Simulation summary

compound  symmetry  system  functional  result
Mg5S4Te  R-3m  -  GGA-PBE  density of states within about 0.2 eV of the Fermi level 0.038 states/eV per atom
Mg2CdZn3O6  P3m1  Ga substituting for Zn (site 1 of 3), 16.7% Ga  GGA-PBEsol  lattice constant a 3.028 Å; lattice constant c 15.95 Å; mean distance from the doped site to its 6 nearest neighbours 2.060 Å; change in volume per atom 4.566 %
Cs6CuAgO2  P-6m2  -  GGA-PBEsol  computed band gap 1.51 eV
n = 2 Ruddlesden–Popper Sr3Ti2O7  -  Hf_Ti, 1 out of 4  GGA-PBEsol  lattice constant a 3.920 Å; lattice constant c 20.55 Å; mean distance from the doped site to its 6 nearest neighbours 2.047 Å; change in volume per atom 3.008 %